Simulation summary

Na3Sr2CaSb2Bi(010) slab (space group Amm2, #38), 20.9 Å thick film by HISS => calculated min. direct gap 1.004 eV
MnP-type PdSn(110) slab, 8.3 Å thick film by r2SCAN+SOC => D(E) averaged from about 0.2 eV below to about 0.2 eV above E_F 0.444 states/eV per atom
zinc-blende InSb (space group F-43m, #216), aluminum dopant on an indium site, site fraction 1/16 by HSE06 => calculated max. energy gap near E_F 0.488 eV, calculated energy gap between occupied and unoccupied states 0.488 eV [observed: undoped InSb (sphalerite, F-43m): band gap = 0.17 eV (300 K, direct)]
Mg2TiAu3(101) slab (space group P4/mmm, #123), 12.0 Å thick film by PBEsol => vacuum work function 4.04 eV
Ti4CoGe3(101) slab (space group I4/mcm, #140), 8.8 Å thick film by PBEsol => D(E) averaged from about 0.2 eV below to about 0.2 eV above E_F 1.033 states/eV per atom
TiMo2NbTe8 (space group Pmm2, #25) by optB88-vdW => D(E) averaged from about 0.4 eV below to about 0.4 eV above E_F 0.656 states/eV per atom
ordered Cd0.5Zn0.5O (space group P2, #3), yttrium dopant on a zinc site (site 2 of 2), site fraction 1/6 by r²SCAN => length of lattice vector a 4.978 Å, cell length b 4.928 Å, unit-cell parameter c 7.542 Å, average distance from the dopant site to its 4 nearest neighbors 2.141 Å, ΔV/V (per-atom volumes) 4.216 %
PtPd2Ge4 (space group P-1) by r²SCAN => D(E) averaged from about 0.4 eV below to about 0.4 eV above E_F 0.333 states/eV per atom